Computed values

- C_Si defect near the polar-face SiO2/4H-SiC interface, 0.9 Å into the amorphous SiO2 from interface 2, the C face, (000-1), of 4H-SiC against SiO2, at a site bonded to 1 C + 3 O: hybrid DFT (HSE06) (remark: one site in one model; this method missed its lab check) effective Hubbard correlation energy U of the defect at charge -1 -1.26 eV
- Ga vacancy near the interface of SiO2 on the polar faces of Al0.25Ga0.75N, 5.8 Å into the Al0.25Ga0.75N from interface 1, the metal face, (0001), of Al0.25Ga0.75N against SiO2, at a site bonded to 4 N: TASK (remark: one site in one model; not converged with the cell's size; an unsure charge correction; the same calculation in HSE06 missed its lab check) effective Hubbard correlation energy U of the defect at charge -1 0.47 eV, effective Hubbard correlation energy U of the defect at charge -2 0.35 eV
- interstitial O near the interface of Al2O3 on Ga-terminated GaAs(001), 8.1 Å into the GaAs from interface 2, the lower cation-terminated (001) face of GaAs against Al2O3, bonded to 1 As + 1 Ga at charge 0, bonded to 4 Ga at charge -2: HISS (remark: one site in one model; the same calculation in HSE06 missed its lab check) effective Hubbard correlation energy U of the defect at charge -1 -2.38 eV